[r²SCAN] Y3Mg3Zn2Al [P-62m]: resistivity times mean free path along worst axis = 26.7 ×10⁻¹⁶ Ω m²
[r²SCAN] Fe2Al3 [I4/mmm]: resistivity times mean free path along worst axis = 43.9 ×10⁻¹⁶ Ω m²
[r²SCAN] Pr2Pd2Cd [P4/mbm]: resistivity times mean free path along worst axis = 18.9 ×10⁻¹⁶ Ω m²
[r²SCAN] Ti2NbGe [P4/mmm]: resistivity times mean free path along worst axis = 12.9 ×10⁻¹⁶ Ω m²
[r²SCAN] FeRhS4 [P21/c]: resistivity times mean free path along worst axis = 24.0 ×10⁻¹⁶ Ω m², spin polarisation of current = 76 %
[r²SCAN] TaMo3 [Immm]: resistivity times mean free path along worst axis = 10.5 ×10⁻¹⁶ Ω m²
[r²SCAN] SrAg4Bi2 [R-3m]: resistivity times mean free path along worst axis = 60.3 ×10⁻¹⁶ Ω m²
[r²SCAN] Ba3In2Ga2 [C2/m]: resistivity times mean free path along worst axis = 129 ×10⁻¹⁶ Ω m²